gas-phase dissociative ionization e⁻ + HfEt → Hf + C2H5⁺ + 2 e⁻ / PBE0-D3(BJ)//ωB97X-D3(BJ) (remark: not checked against measurements; an atom's spin-orbit lowering may be too small) / thermochemical threshold Eth(0 K): 10.86 eV
dissociative electron attachment to gas-phase GeFCl3 yielding GeFCl2⁻ + Cl / r2SCAN-D4//ωB97X-D3(BJ) (remark: not checked against measurements) / thermochemical threshold Eth(0 K): 0.08 eV
gas-phase dissociative ionization e⁻ + TaCl3(NEtMe) → TaCl2(NEtMe) + Cl⁺ + 2 e⁻ / ωB97M-V//ωB97X-D3(BJ) (remark: not checked against measurements; a ground state's spin is unsure; spin-contaminated) / thermochemical threshold Eth(0 K): 17.59 eV
electron-impact dissociative attachment of CrO2Cl(NH2) gas forming CrO2(NH2) and Cl⁻ / PBE0-D3(BJ)//ωB97X-D3(BJ) (remark: not checked against measurements; the double hybrid and the other functionals disagree) / thermochemical threshold Eth(0 K): -0.50 eV
gas-phase reaction e + PH(CF3) → P(CF3)⁺ + H + 2e with rearrangement of the fragment ion / B2GP-PLYP-D3(BJ)//ωB97X-D3(BJ) (remark: not checked against measurements) / thermochemical threshold Eth(0 K): 11.38 eV
gas-phase electron-impact dissociative ionization e + MoO2(OH)2 → MoO(OH)2⁺ + O + 2e / ωB97M-V//ωB97X-D3(BJ) (remark: not checked against measurements) / thermochemical threshold Eth(0 K): 14.29 eV
the gas-phase dissociative ionization e⁻ + GaMe2(O2CH) → GaMe(O2CH)⁺ + CH3 + 2 e⁻ / r2SCAN-D4//ωB97X-D3(BJ) (remark: not checked against measurements) / thermochemical threshold Eth(0 K): 9.88 eV
gas-phase dissociative ionization e⁻ + HfCl4(NCMe) → HfCl4 + MeCN⁺ + 2 e⁻, NCMe: acetonitrile / PBE0-D3(BJ)//ωB97X-D3(BJ) (remark: not checked against measurements) / thermochemical threshold Eth(0 K): 12.51 eV
gas-phase dissociative ionization e⁻ + MoMe(CO)2 → MoMe(CO) + CO⁺ + 2 e⁻ / PBE0-D3(BJ)//ωB97X-D3(BJ) (remark: not checked against measurements) / thermochemical threshold Eth(0 K): 15.84 eV
gas-phase dissociative electron attachment e⁻ + Al(tBu)Cl2 → AlCl2 + tBu⁻ / CCSD(T)//ωB97X-D3(BJ) (remark: not checked against measurements) / thermochemical threshold Eth(0 K): 3.09 eV
gas-phase ion-pair formation e⁻ + Ga(NMe2) → Ga⁺ + NMe2⁻ + e⁻ / r2SCAN-D4//ωB97X-D3(BJ) (remark: not checked against measurements) / thermochemical threshold Eth(0 K): 8.74 eV
electron-impact dissociative attachment of GaF2 gas forming GaF and F⁻ / B2GP-PLYP-D3(BJ)//ωB97X-D3(BJ) (remark: not checked against measurements) / thermochemical threshold Eth(0 K): -0.43 eV
the gas-phase dissociative electron attachment e⁻ + Fe(OAc)2 → Fe(OAc) + OAc⁻ / PBE0-D3(BJ)//ωB97X-D3(BJ) (remark: not checked against measurements; a ground state's spin is unsure) / thermochemical threshold Eth(0 K): 1.66 eV
gas-phase dissociative ionization e⁻ + AlMe2(AsH3) → AlMe(AsH3)⁺ + CH3 + 2 e⁻ / PBE0-D3(BJ)//ωB97X-D3(BJ) (remark: not checked against measurements) / thermochemical threshold Eth(0 K): 8.80 eV
the gas-phase dissociative electron attachment e⁻ + GaH2(OEt) → GaH2 + OEt⁻ / ωB97M-V//ωB97X-D3(BJ) (remark: not checked against measurements) / thermochemical threshold Eth(0 K): 2.38 eV
gas-phase dissociative ionization e⁻ + SiF(NMe2)3 → SiF(NMe2)2 + NMe2⁺ + 2 e⁻ / B2GP-PLYP-D3(BJ)//ωB97X-D3(BJ) (remark: not checked against measurements; a ground state's spin is unsure; the ion is taken intact, though it has a lower isomer) / thermochemical threshold Eth(0 K): 13.13 eV
gas-phase dissociative electron attachment e⁻ + SiH3(OEt) → SiH3⁻ + OEt / r2SCAN-D4//ωB97X-D3(BJ) (remark: not checked against measurements; a structure keeps a stray imaginary mode) / thermochemical threshold Eth(0 K): 3.06 eV
gas-phase electron-impact dissociative ionization C2HF + e⁻ → CH⁺ + CF + 2e⁻, parent molecule: fluoroacetylene / B2GP-PLYP-D3(BJ)//ωB97X-D3(BJ) (remark: this method's mean absolute error is over its lab check's limit) / thermochemical threshold Eth(0 K): 18.30 eV
the gas-phase dissociative electron attachment e⁻ + SiH3(NiPr2) → SiH2(NiPr2)⁻ + H / PBE0-D3(BJ)//ωB97X-D3(BJ) (remark: not checked against measurements) / thermochemical threshold Eth(0 K): 2.56 eV
gas-phase dissociative ionization e⁻ + Al(nBu)Cl2 → AlCl2⁺ + nBu + 2 e⁻ / ωB97M-V//ωB97X-D3(BJ) (remark: not checked against measurements) / thermochemical threshold Eth(0 K): 11.26 eV
the gas-phase dissociative electron attachment e⁻ + AlMeI2 → AlMeI⁻ + I / ωB97M-V//ωB97X-D3(BJ) (remark: not checked against measurements) / thermochemical threshold Eth(0 K): 1.66 eV
gas-phase DEA pathway from AlH(NH3) to H plus an Al(NH3)⁻ ion consisting of weakly bound subunits / B2GP-PLYP-D3(BJ)//ωB97X-D3(BJ) (remark: not checked against measurements) / thermochemical threshold Eth(0 K): 2.97 eV
the gas-phase dissociative electron attachment e⁻ + Sn(OEt) → Sn⁻ + OEt / PBE0-D3(BJ)//ωB97X-D3(BJ) (remark: not checked against measurements; a structure keeps a stray imaginary mode) / thermochemical threshold Eth(0 K): 1.74 eV
process SiHFCl2(g) + e⁻ → SiHCl2(g) + F⁺(g) + 2e⁻ / B2GP-PLYP-D3(BJ)//ωB97X-D3(BJ) (remark: not checked against measurements) / thermochemical threshold Eth(0 K): 23.95 eV
electron-impact dissociative attachment of GeCl2(OH)2 gas forming GeCl(OH)2 and Cl⁻ / CCSD(T)//ωB97X-D3(BJ) (remark: not checked against measurements) / thermochemical threshold Eth(0 K): 0.52 eV
gas-phase dissociative electron attachment e⁻ + HfCl2(OEt) → HfCl(OEt)⁻ + Cl / ωB97M-V//ωB97X-D3(BJ) (remark: not checked against measurements) / thermochemical threshold Eth(0 K): 4.37 eV
process MoOClI(g) + e⁻ → MoClI(g) + O⁺(g) + 2e⁻ / r2SCAN-D4//ωB97X-D3(BJ) (remark: not checked against measurements) / thermochemical threshold Eth(0 K): 20.42 eV
gas-phase dissociative ionization e⁻ + AlCl(NMe2) → Al(NMe2)⁺ + Cl + 2 e⁻ / CCSD(T)//ωB97X-D3(BJ) (remark: not checked against measurements) / thermochemical threshold Eth(0 K): 11.20 eV
the gas-phase dissociative electron attachment e⁻ + ZrF(NMe2) → Zr(NMe2)⁻ + F / ωB97M-V//ωB97X-D3(BJ) (remark: not checked against measurements; a ground state's spin is unsure) / thermochemical threshold Eth(0 K): 6.18 eV
gas-phase electron-impact dissociative ionization e + OsBr2 → OsBr⁺ + Br + 2e / PBE0-D3(BJ)//ωB97X-D3(BJ) (remark: not checked against measurements; includes a large, rough spin-orbit shift) / thermochemical threshold Eth(0 K): 11.90 eV
the gas-phase dissociative electron attachment e⁻ + Si(SiH3)Cl3 → Si(SiH3)Cl2⁻ + Cl / CCSD(T)//ωB97X-D3(BJ) (remark: not checked against measurements) / thermochemical threshold Eth(0 K): 2.13 eV
gas-phase dissociative ionization e⁻ + Zr(OiPr)3 → Zr(OiPr)2 + OiPr⁺ (rearranged) + 2 e⁻ / ωB97M-V//ωB97X-D3(BJ) (remark: not checked against measurements; a ground state's spin is unsure; spin-contaminated) / thermochemical threshold Eth(0 K): 10.75 eV